DFT results

We ran HSE06 (partly with r2SCAN force constants) + T-matrix and Boltzmann transport on a W interstitial defect (W_i) in cubic diamond (carbon) (defect conc. 1E20/cm³, charge 0) (remark: the same calculation in r2SCAN missed its lab check; from a small supercell, whose images affect the defect strongly) and found that its lattice thermal conductivity at 200 K is 448 W/(m K), its lattice thermal conductivity at 400 K is 357 W/(m K) and its lattice thermal conductivity at 600 K is 341 W/(m K).

When oxygen vacancies in corundum-type gallium oxide (defect charge +2, conc. 1E20 cm-3, w/o free-carrier scattering, directional avg.) is calculated with HSE06 (partly with r2SCAN force constants) + T-matrix and Boltzmann transport (remark: the same calculation in r2SCAN missed its lab check on dopants that give free carriers; the defect's scattering is probably a little low; the change in the bonds probably reaches beyond the atoms calculated; a lower structure may have been missed; this charge state may not be the stable one), the lattice thermal conductivity at 200 K is 19.3 W/(m K), the lattice thermal conductivity at 400 K is 9.47 W/(m K) and the lattice thermal conductivity at 600 K is 6.45 W/(m K).

We ran HSE06 (partly with r2SCAN force constants) + T-matrix and Boltzmann transport on a B interstitial defect (B_i) in wurtzite aluminum nitride (P63mc) (defect charge +3, conc. 1E20 cm-3, w/o free-carrier scattering, directional avg.) (remark: the same calculation in r2SCAN missed its lab check on dopants that give free carriers; the defect's scattering is probably a little low; from a small supercell, whose images affect the defect strongly) and found that its lattice thermal conductivity at 200 K is 201 W/(m K), its lattice thermal conductivity at 400 K is 102 W/(m K) and its lattice thermal conductivity at 600 K is 73.4 W/(m K).

We ran HSE06 (partly with r2SCAN force constants) + T-matrix and Boltzmann transport on In on Ge's site in diamond-cubic Ge (Fd-3m) (charge -1, no free-carrier scattering, 1e20 defects/cm³) (remark: the same calculation in r2SCAN missed its lab check on dopants that give free carriers) and found that its lattice thermal conductivity at 200 K is 69.9 W/(m K), its lattice thermal conductivity at 400 K is 36.5 W/(m K) and its lattice thermal conductivity at 600 K is 24.8 W/(m K).